[r2SCAN+rVV10] TlSbO3 (Fd-3m): shear modulus G = 77 GPa, Young's modulus = 194 GPa
[r²SCAN] Zn2PI (No. 122): shear modulus G = 21 GPa, Young's modulus = 54 GPa
[r2SCAN+rVV10] CsHf16C12Sb8 (No. 164): shear modulus G = 33 GPa, Young's modulus = 85 GPa
[r²SCAN] LaPt2Si2 (No. 129): shear modulus G = 57 GPa, Young's modulus = 151 GPa
[r²SCAN] EuMg7Ga8Al8O32 (No. 5): shear modulus G = 107 GPa, Young's modulus = 272 GPa
[r²SCAN] Pt2In3Sn (No. 224): shear modulus G = 33 GPa, Young's modulus = 89 GPa
[r²SCAN] KHf4Ta2N9 (No. 12): shear modulus G = 41 GPa, Young's modulus = 104 GPa
[r2SCAN+U] BaSr11Fe8O24 (No. 99): shear modulus G = 59 GPa, Young's modulus = 153 GPa
[GGA-PBEsol] BeAl2O4 (No. 227): shear modulus G = 156 GPa, Young's modulus = 377 GPa; vs experiment: BeAl2O4 (chrysoberyl, Pnma): Young's modulus = 470 GPa (single crystal, approximate value); BeAl2O4 (olivine, Pnma): shear modulus = 158.58 GPa (298 K, Hill average from single-crystal constants, ultrasonic pulse)
[r²SCAN] UB6O12 (No. 7): shear modulus G = 22 GPa, Young's modulus = 56 GPa
[r2SCAN+rVV10] La2SnS5 (No. 55): shear modulus G = 40 GPa, Young's modulus = 104 GPa
[r²SCAN] PtAg3 (No. 139): shear modulus G = 38 GPa, Young's modulus = 105 GPa